DFT results

compound	space group	method	remark	E_mix (ref. BaAgCuSe2 and BaAgCuS2, both Cmme) [meV/atom]
Ba2Ag2Cu2SeS3	Cm	DFT (PBEsol)	doubtful: the cell and its end members may not have kept one structure	0.583